With DFT (r2SCAN), we obtain for interstitial O near the interface of amorphous Al2O3 on amorphous SiO2 (2.0 Å into the amorphous Al2O3 from interface 1, bonded to 1 Al + 1 O at charge +1, bonded to 3 Al at charge -2) (remark: one site in one model; a metastable level in HSE06; the glass itself may hold the carrier; includes a wider rearrangement of the stack; not converged with the cell's size; its depth differs with its charge; the same calculation in HSE06 missed its lab check) an ε(0/-1) − E$_{VBM}$, a-Al$_2$O$_3$ of 0.50 eV and an ε(-1/-2) − E$_{VBM}$, a-Al$_2$O$_3$ of 0.78 eV.